Sr5Ge3 on Ge(110); r2SCAN with HSE06 band edges; E_c − E_F at the interface 0.557 eV; E_F − E_v at the interface 0.0955 eV
titanium disilicide (111) (Fddd)/tellurium dioxide (101) interface; r2SCAN+rVV10 with HSE06 band edges (remark: this method failed a lab check: a barrier's change between two metals on one substrate); E_c − E_F at the interface 1.71 eV; E_F − E_v at the interface 2.42 eV
C₄₉-TiSi₂/Ga₂AsSb(110) contact; r2SCAN with HSE06 band edges (remark: this method failed a lab check: a barrier's change between two contacts on one III–V crystal; this method failed a lab check: a barrier's change between two nitrides or other such compounds on Si or Ge); E_c − E_F at the interface 0.163 eV; E_F − E_v at the interface 0.249 eV
osmium(0001) on a lanthanum indate (001) substrate; r2SCAN+rVV10 with HSE06 band edges; E_c − E_F at the interface 1.55 eV